First-principles data

With DD-PBE0 on HSE06 geometries, we obtain for Cl on C's site in 3C-SiC (space group F-43m) (3C polytype, charge +2, spin 1/2, about Td symmetry) (remark: the cell is far too small for this state) a net spin on all the C atoms of 0.19 electrons, a net spin on all the Cl atoms of 0.01 electrons and a net spin on all the Si atoms of 0.80 electrons.